DFT results

[RPBE//r2SCAN+rVV10] Br-terminated Si(111) (one Br per surface Si atom), etch step (*Si)3SiBr + NH3(g) → (*Si)3Si(NH2) + HBr(g) (NH3 replacing Br), in-plane cell area of 1.15 nm² (remark: r2SCAN+rVV10 missed its lab check on barriers): activation energy from the adsorbed state = 2.12 eV, E(TS) − E(separated reactants) = 2.16 eV, energy barrier for the back reaction from the adsorbed product complex = 1.85 eV, largest forward energy span between any two states of the reaction profile, including desorption = 2.16 eV
[HSE06-D3(BJ)//r2SCAN+rVV10] bare GaP(110), reaction GaCl3(g) → GaCl2* + Cl* (dissociative adsorption; GaCl2 goes to the P atom and Cl to the Ga atom) at two bonded surface atoms (bare Ga and bare P), simulation cell of area 1.25 nm² (remark: r2SCAN+rVV10 missed its lab check on barriers): activation energy from the adsorbed state = 0.78 eV, ΔE‡ relative to separated reactants = -1.89 eV, Ea (reverse) = 0.21 eV, effective activation barrier E_eff (maximum height of any state above any preceding state) = 0.78 eV